The (010) facet of orthorhombic LiLa2O3H (Immm) (9.3-Å-thick slab) was studied in N12-SX, where its CBM depth below vacuum equals 1.2 eV.
monoclinic Sc-W compound ScW5 (C2/m) was studied in PBEsol, where its formation enthalpy equals 0.1 eV atom⁻¹.
The (10-10) facet of hexagonal titanium tin antimonide (Ti6SnSb2) (P-62m) (6.2-Å-thick slab) was studied in r2SCAN, where its workfunction equals 4.1 eV.
A neutral Ga-on-Rh antisite defect (GaRh) (5-fold site) in tetragonal Sr-Rh-Cu-Ga compound Sr2Rh3CuGa4 (P-4m2) (30-atom cell, μ_i = μ_i(pure element)) was studied in SevenNet-0 (machine-learned potential), where its E_form equals 0.5 eV.
The (001) surface of Cs4RuO4 (I4/m) (8.8 Å film) was studied in HSE06 (remark: not the ground state), where its theoretical energy gap equals 1.9 eV.
A neutral K-site vacancy (VK) in triclinic K2FeCuC6N6 (P-1) (32-site supercell) was studied in MS0, where its theoretical widest DOS gap near the Fermi level E_F equals 2.385 eV and its theoretical occupied-unoccupied gap equals 0.000 eV.
A Ge dopant on an As site (GeAs) (site 2 of 2) in a sheet of arsenic trioxide (1 of 8 replaced) was studied in r2SCAN+D3(BJ), where its ΔE_sub equals 0.5 eV.
orthorhombic barium strontium germanide (BaSrGe3) (Cmcm) was studied in optB88-vdW, where its N(E) within ~0.2 eV of E_F equals 0.510 states/eV per atom.
Within MACE-MPA-0 (machine-learned potential), a neutral Cd-site vacancy (VCd) (next to 1 Se and 3 Te) in monoclinic Cd4Hg2Se3Te3 (Pm) (24-atom cell, μ_i = μ_i(pure element)) is found to have an E_form of 1.6 eV.
Within r2SCAN, the (101) facet of tetragonal Pt-Ga compound Pt3Ga (I4/mcm) (4.5-Å-thick slab) (remark: doubtful: the cells may differ in a second way, such as a distortion that only some of them made, so their differences needn't come from the stated change) is found to have a workfunction of 5.3 eV.
Within SOGGA11, a neutral I-site vacancy (VI) (3-fold site) in monoclinic Zn3PBrI2 (Pm) (28-site supercell) is found to have a total magnetic moment per cell of 1 μB and a maximum site-projected spin moment of 0.121 μB.
Within PET-MAD-S 1.6 (machine-learned potential), orthorhombic Mg-Pt-Ga compound MgPt2Ga (Fmmm) is found to have an atomic volume of 15 Å³/atom.
Hg2Zn3Cd5S4Se6 (Cm) was studied in PET-OMAD-S (machine-learned potential), where its formation enthalpy equals -0.5 eV atom⁻¹.
Within HISS, Sc2HfN3 (P-3m1) is found to have a N(E) within ~0.4 eV of E_F of 0.143 states/eV per atom.
monoclinic hafnium tantalum nitride (HfTa3N6) (P2_1/m) was studied in OFR2, where its N(E) within ~0.4 eV of E_F equals 0.224 states/eV per atom.
The (101) facet of tetragonal Rh-Au compound RhAu4 (I4/m) (10.2-Å-thick slab) was studied in PET-OMat-S (machine-learned potential), where its surface energy equals 1.1 J/m².
A neutral Al-on-In antisite defect (AlIn) in tetragonal Hf-In-Al compound Hf9In2Al (P4/mmm) (24-atom cell, μ_i = μ_i(pure element)) was studied in AM05 (remark: doubtful: it includes the strain energy of another functional's geometry), where its E_form equals -0.1 eV.
Within PBEsol, the (010) surface of MnPdTe4 (C2/m) (4.0 Å film) is found to have a N(E) within ~0.2 eV of E_F of 0.753 states/eV per atom, a spin polarisation in the vicinity of the Fermi level of -11.93 % and a maximum site-projected spin moment of 3.126 μB.
Within HSE06, the (100) facet of orthorhombic Mg-In compound Mg5In (Amm2) (4.8-Å-thick slab) (remark: doubtful: it includes the strain energy of another functional's geometry) is found to have a surface energy of 0.7 J/m².
Ni2ZnSn2Pb2 (Cm) was studied in MGGAC, where its N(E) within ~0.4 eV of E_F equals 0.409 states/eV per atom.
Within TASK, orthorhombic In4Nb2VPO16 (Imm2) is found to have a theoretical energy gap of 4.0 eV.
The (11-20) facet of rhombohedral zirconium niobium nitride (Zr3NbN4) (R-3m) (6.4-Å-thick slab) was studied in HISS, where its N(E) within ~0.2 eV of E_F equals 0.361 states/eV per atom.
1T-titanium diselenide was studied in HSE06+D3(BJ), where its N(E) within ~0.4 eV of E_F equals 0.150 states/eV per atom.
Within TM, the (001) facet of orthorhombic RbInPo (Cmcm) (5.5-Å-thick slab) is found to have a CBM depth below vacuum of 2.4 eV.